DFT results

Sr2(O2)F2 (C2/m) by r²SCAN -> rms displacement along one axis at 0 K (Sr) 0.039 Å, rms displacement along one axis at 0 K (O) 0.063 Å, rms displacement along one axis at 0 K (F) 0.065 Å
Li1 Na1 Nb2 O4 (P-3m1), 600 K by r²SCAN -> lattice thermal conductivity within one 100 nm grain (a) 10 W/(m K), lattice thermal conductivity within one 100 nm grain (b) 10 W/(m K), lattice thermal conductivity within one 100 nm grain (c) 1.9 W/(m K)
Ga4 Mg1 Mn1 Se8 (P-4) by r2SCAN+rVV10 -> mean phonon frequency (Mg) 251 cm-1, mean phonon frequency (Mn) 163 cm-1, mean phonon frequency (Ga) 177 cm-1, mean phonon frequency (Se) 149 cm-1
As4 Cd1 Si2 Zn1 (I-4), 300 K by r²SCAN -> frequency below which heat is carried in 100 nm grains (50%) 62 cm-1, frequency below which heat is carried in 100 nm grains (90%) 155 cm-1